First-principles data

According to PBEsol+DMFT, substitutional Sb on the Fe site in α-iron disilicide (1 of 8 replaced) has a largest persistent d-electron local moment in the paramagnet of 0.489 Bohr magnetons and a largest unscreened (instantaneous) d-shell local moment of 1.662 Bohr magnetons.